DFT-r2SCAN run on modified-fluorite RuO2 finished: maximum magnetic moment on an individual atom = 0.57 Bohr magnetons, saturation magnetic polarisation Js = 0.00 T, abs((N_↑ − N_↓)/(N_↑ + N_↓)) at EF = 0.00 %, energy gain of the FM state over the most stable alternative spin configuration = -6 meV per magnetic atom
DFT-r2SCAN run on Ba3BiO5 (C2, #5), temperature: 300, doping: 20 finished: n-type Fermi surface complexity factor Nv*K* at 10²⁰ cm⁻³ and 300 K = 0.9, n-type power factor anisotropy at 300 K (best-axis peak over worst-axis value at the same doping) = 1000, p-type Nv*K* at 300 K and a carrier density of 10²⁰ cm⁻³ = 1.8, p-type power factor anisotropy at 300 K (best-axis peak over worst-axis value at the same doping) = 961.0